TeSe2 [P-3m1] | optB86b-vdW | volumetric mass density: 5.87 g/cc | energy above the convex hull of competing phases: -12 meV atom⁻¹ | density of states at the Fermi level: 0.01 per eV per atom
Tc6RuRh [P3m1, no. 156] | r2SCAN | volumetric mass density: 11.71 g/cc | E_coh per atom: 6.22 eV/atom | density of states at the Fermi level: 0.838 per eV per atom
Zr2N2ICl [Pmm2, no. 25] | r²SCAN+rVV10 | volumetric mass density: 4.69 g/cc | energy above the convex hull of competing phases: 40 meV atom⁻¹ | E_coh per atom: 5.94 eV/atom
Pb2CdF6 [Immm, no. 71] | r2SCAN | volumetric mass density: 7.49 g/cc | energy above the convex hull of competing phases: 13 meV atom⁻¹ | E_coh per atom: 3.85 eV/atom
AgScS2 [R-3m, no. 166] | r²SCAN+rVV10 | volumetric mass density: 4.70 g/cc | energy above the convex hull of competing phases: 27 meV atom⁻¹ | E_coh per atom: 4.80 eV/atom
La4Lu [I4/m] | r2SCAN | volumetric mass density: 6.75 g/cc | E_coh per atom: 3.98 eV/atom | density of states at the Fermi level: 1.37 per eV per atom
Ca2ZnBr6 [Cm, no. 8] | r²SCAN+rVV10 | volumetric mass density: 3.74 g/cc | energy above the convex hull of competing phases: 63 meV atom⁻¹ | E_coh per atom: 3.47 eV/atom
TiReAl [I4mm, no. 107] | PBEsol | volumetric mass density: 9.68 g/cc | density of states at the Fermi level: 0.14 per eV per atom